Simulation summary

| Crystal | Space group | Case | Functional | Remark | Surface energy [J/m²] |
|---|---|---|---|---|---|
| (100)-oriented RhTi₂Si₂ surface | No. 12 | 8.6 Å slab | PET-OMat-S (machine-learned potential) | - | 1.99 |
| (100)-oriented Au₃Pd₄Ta₂ surface | No. 12 | 8.4 Å slab | MACE-MPA-0 (machine-learned potential) | - | 1.94 |
| (101̄1)-oriented Ag₂SrTe₂ surface | No. 164 | 10.6 Å slab | DFT (LDA) | doubtful: it includes the strain energy of another functional's geometry | 0.32 |
| (100)-oriented Ga₂ZnMgBa surface | No. 119 | 6.8 Å slab | DFT-PBEsol | - | 0.88 |
| PdPt3Ge2 | Pmc21 | (010) surface, 15.2 Å film | optB88-vdW | doubtful: it includes the strain energy of another functional's geometry | 1.28 |
| (100)-oriented GaInZn₂Sr surface | No. 107 | 6.6 Å slab | HSE12s | doubtful: it includes the strain energy of another functional's geometry | 0.85 |
| Na4OI2 | I4/mmm | (100) surface, 6.9 Å film | MS-PBEl | doubtful: it includes the strain energy of another functional's geometry | 0.22 |
| (112̄0)-oriented Al₃NiCo₃ surface | No. 160 | 4.0 Å slab | MEAM (force field) | - | 1.52 |
| (100)-oriented TiSc₄N₄ surface | No. 87 | 13.9 Å slab | OFR2 | doubtful: it includes the strain energy of another functional's geometry | 2.01 |
| (100)-oriented PdHf₂Ge₂ surface | No. 127 | 13.1 Å slab | PET-MAD-S 1.6 (machine-learned potential) | - | 1.92 |
| (001)-oriented HgRb₂GeSe₄ surface | No. 121 | 10.4 Å slab | DFT-PBEsol | - | 0.61 |
| (112̄0)-oriented Cu₂CaBaSi₂ surface | No. 164 | 4.1 Å slab | DFT-HSE06 | doubtful: it includes the strain energy of another functional's geometry | 0.87 |